Simulation summary

* Ag2HgSe4Si (103) surface (I-42m, no. 121): r²SCAN surface energy 0.31 J/m²
* Ca4S3 (R-3m, no. 166): r2SCAN+rVV10 ρ_calc 2.37 g/cm³, signed distance to the hull of all other phases (positive above) 43 meV atom⁻¹, cohesive energy Ec 4.67 eV per atom, density of states at the Fermi energy 0.18 per eV per atom
* Ge2ScY2 (P4/mbm, no. 127): optB86b-vdW formation enthalpy -0.90 eV per atom
* Dy3S7Sc2 (20-3) surface (C2/m, no. 12): r²SCAN surface energy 0.78 J/m²
* rhombohedral praseodymium aluminate: HSE06 (remark: 4f levels left out) calculated bandgap 5.44 eV
* zirconium silicate (I41/amd, no. 141), temperature: 600: HSE06 lattice thermal cond. κ_latt ∥ c (T = 600 K, HSE06, Boltzmann eq.) 11.40 W m-1 K-1
* chromatite (calcium chromate): HSE06 calculated bandgap 3.84 eV
* BaSrMgWO6 (F-43m): Meep, on r2SCAN with the gap of HSE06 WGP ER (λ = 193 nm) 22.0 dB, 193 nm transmittance as a wire-grid polarizer 29 %
* Cd3HgS4 (P-43m, no. 215): ensemble Monte Carlo (on r2SCAN's valleys corrected by HSE06) percentage fall in electron velocity from its maximum on doubling the field 28 %, maximum electron drift velocity 1.98 10⁷ cm/s, field strength at which the electron drift velocity rises to 90% of its maximum 39 kV/cm, electron mobility parallel to the electric field (Monte Carlo) 560 cm²/(V s), field strength at which the electron drift velocity vd peaks 51 kV/cm, average carrier energy for electrons under a 100 kV/cm applied field 1.075 eV
* Nb8Fe (Fmmm), (100) surface, no spin: r²SCAN surface energy 2.30 J/m²
* wurtzite-derived N4WZn3: r2SCAN+D4 formation enthalpy -0.46 eV per atom
* Ta5W5Mo2 (C2/m): r²SCAN bulk modulus B0 260 GPa
* Y4CN (Imma): r²SCAN mean atomic volume 21.9 Å³ per atom
* Er2Pd3Ga5 (Cmc21): anisotropic Eliashberg theory in r2SCAN anisotropic Eliashberg Tc (r2SCAN) 1.1 K
* BaSn3O4 (P-62c): DD-r2SCANH with spin-orbit coupling calculated bandgap 3.05 eV
* distrontium cuprate (Immm, no. 71): r2SCAN+U ρ_calc 5.47 g/cm³, signed distance to the hull of all other phases (positive above) -30 meV atom⁻¹